Simulation summary

According to rev-vdW-DF2, *BN(CH₃)₂ → *N(CH₃)₂ + *B over Mo(110) (remark: this method missed its lab check) has a forward activation barrier from the adsorbed reactant of 1.39 eV.